## orthorhombic CrLaN2 in Cmce
DFT (r2SCAN) results
nearest neighbours (Cr–N): 1.87 Å
nearest neighbours (La–N): 2.43 Å

## orthorhombic InFe2La6 in Immm
DFT (r2SCAN) results
volume: 30.6 Å³/atom

## monoclinic MoSrBa2O6 in C2/m
GW (G0W0 from r²SCAN) results
calculated band gap: 3.95 eV

## orthorhombic Ga4NiSc in Cmcm
DFT (r2SCAN) results
shear modulus: 50.9 GPa
Young's modulus: 131 GPa
Poisson ratio: 0.29
density: 6.71 g/cm³
hydrostatic bulk modulus: 104 GPa
universal anisotropy index: 0.45

## tetragonal VCs2IBr5 in I4mm
r²SCAN+U+rVV10 results
effective density of valence states at 300 K: 5.2e+19 per cm³
distance to the next valence band of its spin: 0.00 eV
distance to the valence top of the other spin: 0.01 eV

## orthorhombic Pd14NiTe in Amm2
DFT (r2SCAN) results
sizes of spin moments (with spin-orbit coupling, Ni): 1.00 μB
net spin moment (with spin-orbit coupling): 3.49 μB per formula unit

## triclinic C7H7NO5S in P-1
r²SCAN+SOC results
valence spin splitting: 0.00 meV
valence spin splitting coefficient α: 0.00 eV Å
conduction spin splitting: 0.00 meV
conduction spin splitting coefficient α: 0.00 eV Å

## monoclinic C12H15Cl2NO2S in Cc
r²SCAN+rVV10 results
mean Bader basin volume (C): 9.3 Å³
mean Bader basin volume (H): 6.4 Å³
mean Bader basin volume (O): 17.9 Å³
mean Bader basin volume (N): 13.5 Å³
mean Bader basin volume (S): 5.4 Å³
mean Bader basin volume (Cl): 30.4 Å³

## monoclinic FeBiO3 in C2/c
hybrid DFT (HSE06) results
calculated band gap: 3.36 eV

## tetragonal IrRhBaB2 in I-4m2
DFT (r2SCAN) results
permittivity at 633 nm (ε1): 5.8
permittivity at 633 nm (ε2): 9.8

## CoB in I41/amd
DFT (r2SCAN) results
quadrupole coupling size (B): 0.092 MHz
highest NQR line (B): 0.049 MHz

## monoclinic Al2InPd8 in C2/m
DFT (r2SCAN) results
resistivity times mean free path along worst axis: 15.1 ×10⁻¹⁶ Ω m²

## rhombohedral Fe9W2Nb in R-3m
DFT (r2SCAN) results
volume: 12.9 Å³/atom

## orthorhombic AgNdAs2 in Pnma
DFT (r2SCAN) results
mean interband ε2 from 800 to 2500 nm: 13

## monoclinic Ru3CoAs8 in P2/m
DFT (r2SCAN) results
bulk modulus: 157 GPa

## monoclinic Ga5CuS8 in C2
DFT (r2SCAN) results
electrons per atom (filled shells, Cu 3d): 9.7
band centre from the valence band top (filled shells, Cu 3d): -1.25 eV
electrons per atom (filled shells, Ga 4s): 1.0
band centre from the valence band top (filled shells, Ga 4s): -8.37 eV
electrons per atom (filled shells, Ga 4p): 1.7
electrons per atom (filled shells, S 3p): 4.6

## monoclinic TaBaFrS4 in P21/m
r²SCAN+rVV10 results
mean Bader basin volume (Fr): 43.4 Å³
mean Bader basin volume (Ba): 27.1 Å³
mean Bader basin volume (Ta): 14.3 Å³
mean Bader basin volume (S): 35.3 Å³

## rhombohedral Cs2N2Te in R-3m
r²SCAN+rVV10 results
formation energy: -0.81 eV/atom

## tetragonal PtRb2O2 in I4/mmm
r²SCAN shifted to the HSE06 gap results
onset of direct absorption at 1 per μm: 2.99 eV
calculated onset above band gap: 0.11 eV
onset of direct absorption at 10 per μm: 4.45 eV
direct absorption at 589 nm: 0.00 per μm
efficiency of an ideal solar cell 0.5 μm thick by direct absorption: 2.4 %

## Ni3Rh3Cu in P63/m
DFT (r2SCAN) results
volume: 12.3 Å³/atom

## C22H36MnN6O12 in P-1
r²SCAN+rVV10 results
magnetisation: 0.089 T

## orthorhombic InMgBa3 in Cmcm
DFT (r2SCAN) results
wavelength (dip in reflectance): 620 nm
reflectance (dip in reflectance): 50 %

## rhombohedral Ca3SiO5 in R3m
r²SCAN shifted to the HSE06 gap results
onset of direct absorption at 1 per μm: 5.55 eV
calculated onset above band gap: 0.26 eV
onset of direct absorption at 10 per μm: 6.71 eV
direct absorption at 589 nm: 0.00 per μm
efficiency of an ideal solar cell 0.5 μm thick by direct absorption: 0.0 %

## Sr2Au5Ga3 in P-4m2
DFT (r2SCAN) results
mean Bader basin volume (Sr): 18.8 Å³
mean Bader basin volume (Au): 24.8 Å³
mean Bader basin volume (Ga): 18.7 Å³

## tetragonal Cu4RhNi in P4/mmm
DFT (r2SCAN) results
states at the Fermi level: 0.63 per eV per atom

## orthorhombic BaP10 in Cmc21
DFT (r2SCAN) results
bulk modulus: 30 GPa

## tetragonal PdNb2 in P4/nmm
DFT (r2SCAN) results
plasma frequency: 4.92 eV
rms Fermi velocity: 4.54 ×10⁵ m/s
resistivity times mean free path: 10.0 ×10⁻¹⁶ Ω m²
lowest plasma frequency: 3.94 eV
highest plasma frequency: 5.34 eV
resistivity times mean free path along best axis: 8.48 ×10⁻¹⁶ Ω m²

## monoclinic Sn2FeO2Cl2 in C2/m
r²SCAN+U+rVV10 results
gap slope with pressure: -98.0 meV/GPa
calculated gap slope with log volume: 2.78 eV
calculated least direct gap slope with log volume: 0.28 eV
log moment slope with log volume: 0.02
hydrostatic bulk modulus: 28.4 GPa

## rhombohedral W3ZrK2O12 in R-3m
DFT (r2SCAN) results
electrons per atom (filled shells, O 2p): 4.9
band centre from the valence band top (filled shells, O 2p): -2.17 eV

## Ba3V2O3S4 in P63
DFT (r2SCAN) results
hole mass (along c): 0.76 m_e

## NaCl-type TlBr
r²SCAN+rVV10 results
shear modulus: 6.6 GPa
Young's modulus: 18.0 GPa
Poisson ratio: 0.36
density: 6.56 g/cm³
hydrostatic bulk modulus: 22.1 GPa
universal anisotropy index: 13
observed: TlBr (CsCl type, Pm-3m): shear modulus = 8.79 GPa (single crystal, 300 K, Hill average of single-crystal constants, ultrasonic pulse), Poisson's ratio = 0.324 (single crystal, 293 K, Hill average of single-crystal constants, ultrasonic pulse), bulk modulus = 22.4 GPa (300 K, adiabatic); TlBr (Pm-3m): Young's modulus = 24 GPa, density = 7.5 g/cm³ (298 K)

## Ba3PaRu2O9 in P-3m1
DFT (r2SCAN) results
net magnetic moment: 0.20 μB/atom